DFT results

At the MEAM (force field) level, Fe3Co2Mn (P4/mmm) (-3% biaxial strain in the (001) plane) shows an E_strain of 9.305 meV/atom and an average in-plane normal stress (+ tensile, − compressive) of -3.497 GPa.
At the LDA level, AlBP2 (Cm) shows a volume of 16.3 Å^3/atom.
At the LDA level, orthorhombic Hf2NbO8Ti (Cmm2) shows a calculated energy gap of 0.00 eV.
At the SevenNet-l3i5 (machine-learned potential) level, cubic GeRuSi (F-43m) shows a volume of 16.2 Å^3/atom.
At the r2SCAN level, Ni2ZnGe (Fm-3m) (at 6 GPa) (remark: without LO-TO splitting) shows a highest phonon wavenumber at q = 0 (without LO–TO splitting) of 235 cm^-1.
At the LDA level, orthorhombic Al8Cu3Ru (C222) (-1% isotropic strain within the (010) plane) shows a maximum first-shell Ru–neighbour separation r_max of 2.545 Å and an ε⊥ (normal to the (010) plane) of 0.912 %.
According to PBEsol, cubic La2O3 (Ia-3) (+2.4% biaxial strain in the (111) plane, other dimensions held) has a calculated energy gap of 3.42 eV. Experiment gives La2O3 (C-form, Ia-3) an optical gap of 5.6 eV (film, onset of strong absorption, UV absorption edge).
According to PET-MAD-S 1.6 (machine-learned potential), rhombohedral S4SeSn4Te3 (R3m) has a lowest zone-center optical phonon frequency (negative if imaginary) of 46.83 cm^-1.
According to SCAN, rhombohedral Al6MoO12 (R-3) (sheared by +3.38% between the [11-20] and [1-100] axes) (remark: doubtful: the result may have an error that comes from the set-up or the analysis) has a me* of 4.92 m_e.
According to PBE0@PBE, tetragonal Hf3O8Zr (P-42m) (+1% isotropic strain within the (001) plane) has a calculated Eg^dir of 7.028 eV.
According to rSCAN, tetragonal FKN2W (P4/mmm) (same cell size and shape as RbWN2F) has a DOS within ~0.2 eV of EF of 0.354 states/eV per atom.
At the LDA level, trigonal Al2BInN4 (P3m1) (remark: doubtful: it includes the strain energy of another functional's geometry) shows a formation energy of -0.92 eV per atom.